Computed values

Q: What does r²SCAN+rVV10 give for a top In atom (originally bonded to 3 O and 3 F) carrying 1 OH (the surface has 1 F fewer) on fluorinated bixbyite In2O3(111), with 3.4 F per nm² (1.78 nm² cell)?
A: The Bader net atomic charge (NAC) of In is 2.01 e, the Σq_Bader over the ligands is -0.66 e, the displacement of the In atom toward the vacuum is 0.01 Å, the shortest In-surface bond distance, d_min is 2.11 Å and the number of unbroken bonds between the In atom and the surface is 5.

Task: estimate the r²SCAN result for In_{Al} in cubic ordered Ga0.25Al0.75P [P-43m, No. 215] (alloy with an ordered atomic arrangement).
Answer: net atomic charge of In from Bader analysis, defect charge state 0 0.96 e